SrPtGe (space group P2₁3, no. 198) by DFT-r2SCAN → Drude plasma frequency 2.75 eV, root mean square (RMS) electron velocity on the Fermi surface 6.23 ×10⁵ m/s, ρ_0λ product 41.0 ×10⁻¹⁶ Ω m²
LaMnFeGe₂ (space group I4̄m2, no. 119) by DFT-r2SCAN → Drude plasma frequency 1.19 eV, root mean square (RMS) electron velocity on the Fermi surface 2.28 ×10⁵ m/s, ρ_0λ product 83.6 ×10⁻¹⁶ Ω m², minimum plasma frequency 0.95 eV, largest principal plasma frequency 1.29 eV, resistivity–mean free path product along the best axis 71.9 ×10⁻¹⁶ Ω m²